Simulation summary

| crystal | space group | system | theory | result |
|---|---|---|---|---|
| delafossite PdCoO2 | - | +1.5% axial strain along [1-100] at fixed cross-section | HSE06 | density of states within about 0.2 eV of the Fermi level 0.078 states/eV per atom; energy relative to the unstrained cell 2.569 meV/atom; uniaxial stress, positive in tension 5.382 GPa |
| Ca-Pd-Al compound CaPdAl6 | #123 | (001) in-plane biaxial strain of -2.4%, no out-of-plane cell relaxation | r²SCAN | density of states within about 0.2 eV of the Fermi level 0.268 states/eV per atom; energy relative to the unstrained cell 11.97 meV/atom; mean in-plane stress, positive in tension -4.496 GPa |
| Ta-Co compound Ta3Co | #123 | - | PBEsol+SOC | density of states within about 0.2 eV of the Fermi level 0.946 states/eV per atom |
| Mg-Zn-Cd compound Mg3ZnCd | #44 | at 0.5 GPa | rMS-RPBEl | density of states within about 0.2 eV of the Fermi level 0.311 states/eV per atom |
| Co4Ga3Ge (cobalt gallium germanide) | #123 | +1% axial strain along [110] at fixed cross-section | HSE12s | density of states within about 0.2 eV of the Fermi level 0.343 states/eV per atom; spin polarisation near the Fermi level -38.70 %; largest spin moment on one atom 2.010 μB; energy relative to the unstrained cell 0.056 meV/atom; uniaxial stress, positive in tension 0.727 GPa |
| Mg6CuAg | I4/mmm | - | HSE06 | density of states within about 0.2 eV of the Fermi level 0.286 states/eV per atom |
| Au-Sn-Bi compound Au3SnBi2 | #139 | - | HSE12s | density of states within about 0.2 eV of the Fermi level 0.413 states/eV per atom |
| Ge4C | C2/m | - | LDA | density of states within about 0.2 eV of the Fermi level 0.047 states/eV per atom |